DFT results

1. Ga₃Pd₂RhMg₃ [P6̄2m], Cd at the Mg position, 1 out of 9: DFT (LDA) N(E) within ~0.4 eV of EF 0.409 states/eV per atom
2. tetragonal TaAgO₃ (1 0 0), 5.5 Å thick layer: r2SCAN+rVV10 ionization energy 6.20 eV
3. AlFe₃ [Immm]: DFT-HSE06 (remark: doubtful: it relaxed to a cell whose proportions differ from the given one's by over 8%) net magnetic moment μ 2.02 μB per atom [experiment: AlFe3 (Fm-3m): saturation moment per atom 1.3 μB]
4. AcHO2 [P21], (100) surface, 4.2 Å film: DFT-HSE06 ionization energy 5.40 eV